Simulation summary

HSE predicts that MnAu2Sn6 (Immm) has an electronic DOS in a window of about ±0.2 eV centered on the Fermi energy of 0.344 states/eV per atom, a spin polarization around the Fermi energy of 11.10 % and a maximum site-projected spin moment of 3.957 Bohr magnetons.

r²SCAN-L predicts that neutral V(Au) in rhombohedral Mg4Rh2AuCu (R-3m) (cell size N_atoms = 32) has an electronic DOS in a window of about ±0.4 eV centered on the Fermi energy of 0.377 states/eV per atom.

EV93 gives a slab model of the (001) surface of Ba2CuP2O8 (roughly 13 Å in thickness, outermost O sites occupied by S) a net magnetization of 0.1 Bohr magnetons per atom.

r²SCAN gives tetragonal Fe3Mo3Co (I4mm) a cell volume per atom of 13 Å^3/atom.

HSE gives orthorhombic IrRh3(1 1 0) (Pmmm) (8.8 Å thick film) a calculated energy band gap of 0.0 eV.

HISS gives a sheet of C3NH5Br (P-1) (2 layers) a valence band maximum below the vacuum level of 8.0 eV.

WC gives cubic MoCr(0 0 1) (Fd-3m) (12.0 Å thick film) (remark: doubtful) a net magnetization of 0.4 Bohr magnetons per atom.

HISS predicts that rhombohedral CuAl4(10-11) (R-3m) (7.3 Å thick film) has an electron work function of 4.4 eV.

HSE gives Al substituting for Co (site 3 of 3) in Co3TeO6 (R3) (1 in 12) (remark: not the ground state) a total spin magnetic moment of the cell of 32.25 Bohr magnetons and a maximum site-projected spin moment of 2.666 Bohr magnetons.

HSE gives Se(S) in orthorhombic AgCNS (Pnnm) (dopant: Se, 25%) a lattice parameter along the a axis of 7.288 Å, a cell length b of 11.53 Å, a unit-cell edge length c of 4.321 Å, an average distance from the dopant atom to the nearest neighboring atom of 1.814 Å and a relative change in mean atomic volume of 2.769 %.

GGA-PBEsol predicts that the (110) surface of Sc2PtPd (Fm-3m) (11.5 Å film) has an electron work function of 3.7 eV.

r²SCAN predicts that orthorhombic Fr2TeS2(1 1 0) (Cmc21) (12.8 Å thick film) has a valence band maximum below the vacuum level of 3.6 eV.